Simulation summary

SiC [P63mc], Ga on Si's site at the Si core of the basal 90° Shockley partial, 4H polytype, Burgers vector 1/3⟨1-100⟩, line along ⟨11-20⟩, glide plane (0001), core structure: glide set, with the single-period reconstruction, one defect per 12.3 Å of line by r2SCAN (remark: this method missed its lab check in Si) → defect–dislocation interaction energy, attraction counted as positive, Fermi energy 0.51 eV above the valence band edge 1.64 eV, defect–dislocation interaction energy, attraction counted as positive, Fermi energy 2.07 eV above the valence band edge 0.43 eV
GaN [P6$_3$mc, #186], Be substituting for Ga at an a-type threading edge dislocation (TED), Burgers vector 1/3⟨11-20⟩, line along [0001], glide plane (1-100), core structure: 5/7 ring, one defect per 10.4 Å of line by dielectric-dependent r²SCAN hybrid on r²SCAN geometries (remark: the same calculation in r2SCAN missed its lab check in Si) → binding energy to the dislocation, positive if they attract, Fermi level 51% of the way up the gap, charge +1 at the core and -1 in the bulk 1.97 eV
Si [Fd-3m, #227], interstitial arsenic atom at the Frank partial dislocation bounding an extrinsic stacking fault, Burgers vector 1/3⟨111⟩, line along ⟨110⟩, fault plane (111), core structure: 5/7 ring, with every atom fourfold, one defect per 15.4 Å of line by r2SCAN (remark: this method missed its lab check) → binding energy to the dislocation (positive = attractive) for a mid-gap Fermi level, charge state +1 at the core and 0 in the bulk 2.71 eV, E$_b$ to the dislocation (q = +1, E$_b$ > 0 attractive) 2.95 eV, E$_b$ to the dislocation (q = 0, E$_b$ > 0 attractive) 2.67 eV, E$_b$ to the dislocation (q = -1, E$_b$ > 0 attractive) 2.61 eV
Nb [Im-3m], Zn on Nb's site at the 1/2⟨111⟩ 71° mixed dislocation, Burgers vector 1/2⟨111⟩, line along ⟨111⟩, glide plane (110), one defect per 8.5 Å of line by r²SCAN on PBEsol geometries (remark: this method missed its lab check in other metals) → binding energy to the dislocation (positive = attractive) 0.43 eV
GaP [F-43m, #216], Ga-site In in the core of the 30° Ga-core Shockley partial, Burgers vector 1/6⟨112⟩, line along ⟨110⟩, glide plane (111), core structure: glide set, with its core atoms paired along the line, one defect per 15.4 Å of line by r2SCAN (remark: this method missed its lab check in Si) → E$_b$ to the dislocation (q = 0, E$_b$ > 0 attractive) 0.24 eV
C [Fd-3m, #227], N replacing C at the 90° Lomer dislocation, Burgers vector 1/2⟨110⟩, line along ⟨110⟩, glide plane (001), core structure: 5/7 ring, one defect per 10.1 Å of line by dielectric-dependent r²SCAN hybrid on r²SCAN geometries (remark: the same calculation in r2SCAN missed its lab check in Si; may be much too strong, as the cell's other dislocations add to the shear; the crystal between the cell's cores is strongly sheared) → binding energy to the dislocation (positive = attractive) for a mid-gap Fermi level, charge state 0 at the core and +1 in the bulk 2.07 eV
Ge [Fd-3m, #227], Ge-site Au impurity at the 90-degree Shockley partial dislocation, Burgers vector 1/6⟨112⟩, line along ⟨110⟩, glide plane (111), core structure: glide set, with the double-period reconstruction, one defect per 16.1 Å of line by HSE06 on r²SCAN geometries (remark: the same calculation in r2SCAN missed its lab check in Si; an electronic state is unsure) → defect–dislocation interaction energy, attraction counted as positive, Fermi energy 0.04 eV above the valence band edge 1.17 eV, defect–dislocation interaction energy, attraction counted as positive, Fermi energy 0.61 eV above the valence band edge 1.42 eV
GaAs [F-43m, #216], P substituting for As at the Ga core of a 90° Shockley partial, Burgers vector 1/6⟨112⟩, line along ⟨110⟩, glide plane (111), core structure: glide set, with the double-period reconstruction, one defect per 16.0 Å of line by dielectric-dependent r²SCAN hybrid on r²SCAN geometries (remark: the same calculation in r2SCAN missed its lab check in Si) → E$_b$ to the dislocation (q = 0, E$_b$ > 0 attractive) 0.10 eV
Ta [Im-3m, #229], Bi_Ta at a ⟨100⟩-type edge dislocation, Burgers vector b = ⟨100⟩, ξ = ⟨011⟩, glide on (011), linear defect density of 1 per 9.3 Å by PBEsol (remark: the same calculation in r2SCAN missed its lab check) → binding energy to the dislocation (positive = attractive) 0.79 eV
Al [Fm-3m, #225], O_i at the 1/2⟨110⟩ 60° dislocation, b = 1/2⟨110⟩, ξ ∥ ⟨110⟩, (111) glide plane, defect repeated periodically every 8.5 Å along the line by r²SCAN on PBEsol geometries (remark: this method missed its lab check) → binding energy to the dislocation (positive = attractive) 0.21 eV
W [Im-3m, #229], W-site Ir impurity at the mixed dislocation (b = 1/2⟨111⟩, character angle 71°), b = 1/2⟨111⟩, ξ ∥ ⟨111⟩, (110) glide plane, defect repeated periodically every 8.2 Å along the line by r²SCAN on PBEsol geometries (remark: this method missed its lab check) → binding energy to the dislocation (positive = attractive) 1.31 eV
AlP [F-43m, #216], Cu substituting for Al at the P core of a 30° Shockley partial, Burgers vector 1/6⟨112⟩, line along ⟨110⟩, glide plane (111), core structure: glide set, with its core atoms paired along the line, one defect per 15.5 Å of line by r2SCAN (remark: this method missed its lab check in Si; the clean dislocation would itself be charged; includes the potential of a charged line, which depends on the cell) → E$_b$ to the dislocation (q = -1, E$_b$ > 0 attractive) 0.95 eV
Au [Fm-3m, #225], V_Au at a 60° dislocation with Burgers vector 1/2⟨110⟩, b = 1/2⟨110⟩, ξ ∥ ⟨110⟩, (111) glide plane, defect repeated periodically every 8.7 Å along the line by PBEsol (remark: the same calculation in r2SCAN missed its lab check in other metals) → binding energy to the dislocation (positive = attractive) 0.08 eV
CdTe [F-43m, #216], interstitial Na at the perfect screw dislocation, Burgers vector 1/2⟨110⟩, line along ⟨110⟩, core structure: shuffle set, in the middle of a six-membered ring, one defect per 18.5 Å of line by HSE06 on r²SCAN geometries (remark: the same calculation in r2SCAN missed its lab check in Si; the core shifts or is rebuilt, so it depends on the defects' spacing) → E$_b$ to the dislocation (q = +1, E$_b$ > 0 attractive) 0.27 eV
Ir [Fm-3m, #225], substitutional Rh on the Ir site at the 1/2⟨110⟩ edge dislocation, b = 1/2⟨110⟩, ξ ∥ ⟨112⟩, (111) glide plane, defect repeated periodically every 9.4 Å along the line by PBEsol (remark: the same calculation in r2SCAN missed its lab check in other metals) → binding energy to the dislocation (positive = attractive) 0.11 eV
ZnO [P6$_3$mc, #186], interstitial Na at the ⟨a+c⟩ mixed TD, b = (1/3)⟨11-23⟩, u = [0001], gliding on (1-100), lowest-energy core of those found, linear defect density 1/(10.4 Å) by HSE06 on r²SCAN geometries (remark: the same calculation in r2SCAN missed its lab check in Si; may not be converged with the cell's size) → E$_b$ to the dislocation (q = +1, E$_b$ > 0 attractive) 1.44 eV